First-principles data

HSE06+D3(BJ) predicts that cubic ordered Zn0.25Hg0.75Se (P-43m) has a calculated energy gap of 0.33 eV.
DFT-PBE predicts that rhombohedral In4PAs2Sb (R3m) has an E_form of -0.18 eV atom⁻¹.
DFT-PBEsol gives monoclinic Ga2Al2PSb3 (Pm) (+2.25% biaxial strain in (001), no Poisson relaxation) a mean nearest-neighbour distance of 2.552 Å, a smallest first-neighbour distance of gallium of 2.418 Å and a distance from gallium to the furthest atom in its first coordination sphere of 2.728 Å.
DFT-PBE gives a free-standing 2D crystal of GeBiInTe4 (uniaxially strained by +2.4% along a shortest lattice vector) a strain energy per atom of 1.541 meV atom⁻¹ and an in-plane uniaxial stress (+ tensile, − compressive) of 1.036 N/m.
DFT (LDA) predicts that CeCu2SiGe (I4mm) (+1.6% biaxial strain in the (100) plane) has a net spin moment of 0.09 μB per atom.
DFT (LDA) predicts that monoclinic RuPdNi2Si4 (Pm) has an E_form of -0.63 eV atom⁻¹.
SevenNet-l3i5 (machine-learned potential) predicts that cubic perovskite rubidium trifluorozincate (Pm-3m) (+1% (111) biaxial strain) has a strain energy per atom of 1.144 meV atom⁻¹ and a mean in-plane normal stress in the tension-positive convention of 1.236 GPa.
MACE-MPA-0 (machine-learned potential) gives LuInGa2O6 (R3) an average volume per atom of 11.6 Å3/atom.